Calculated properties

According to mBEEF, CoNi₆Ga (P4/mmm) has a magnetic moment of 0.7 μB per atom.
At the GGA-PBEsol level, Mn3AsCl2Br (Pm) (-1.5% biaxial strain in the (010) plane, other dimensions held) shows a magnetic moment of 2.1 μB per atom.
According to HSEsol, Fe₇Co₂ (P-3m1) has a magnetic moment of 2.5 μB per atom.
According to MN15-L, CoCu₃ (Pm-3m) has a magnetic moment of 0.5 μB per atom.